Calculated properties

| Crystal | Symmetry | Case | Theory | Remark | Result |
|---|---|---|---|---|---|
| tetragonal GaMgLa2 | P4/mmm | - | DFT (r2SCAN) | - | universal anisotropy index A^U 1.8 |
| Sr3LaBiCu2HgO10 | P1 | - | r2SCAN+U | - | EFG Vzz (Hg) -69.0 ×10²¹ V/m²; mercury electric field gradient (EFG) asymmetry parameter 0.06; absolute value of the nuclear quadrupole coupling constant of mercury 646 MHz; highest zero-field quadrupole resonance frequency of the Hg nuclei 323 MHz |
| hexagonal Ga3IrMg3Ge2 | P-62m | - | DFT (r2SCAN) | - | absolute value of the nuclear quadrupole coupling constant of iridium 244 MHz; highest zero-field quadrupole resonance frequency of the Ir nuclei 122 MHz |
| rhombohedral Al2W3V3 | R32 | - | DFT (r2SCAN) | - | Dsw 615 meV Å²; micromagnetic exchange stiffness 1.8 pJ/m |
| tetragonal Ga8Co4Ca | I4/mmm | - | r2SCAN + spin-orbit coupling | - | magnetocrystalline anisotropy constant 0.22 MJ/m³; magnetocrystalline anisotropy energy 0.063 meV per magnetic atom |
| cubic HfP2O7 | Pa-3 | p-type conduction | r2SCAN + spin-orbit coupling | The holes are so heavy that they may hop rather than move in bands, which the calculation assumes | peak relaxation-time-normalized power factor at 300 K 9.4 ×10¹⁰ W/(m K² s); peak relaxation-time-normalized power factor at 600 K 8.8 ×10¹⁰ W/(m K² s); peak relaxation-time-normalized power factor at 900 K 9.4 ×10¹⁰ W/(m K² s) |
| monoclinic La5O2NS4 | C2/m | substitutional C impurity at the N site (C_N), in the growth limit that most favours this defect | r2SCAN with HSE06 band edges | further charges may be stable | defect formation energy at the valence band maximum (q = +3) -2.31 eV |
| monoclinic AuPt6Ni2 | C2/m | - | DFT (r2SCAN) | - | nickel electric field gradient (EFG) asymmetry parameter 0.07; EFG Vzz (Au) -10.9 ×10²¹ V/m²; gold electric field gradient (EFG) asymmetry parameter 0.82 |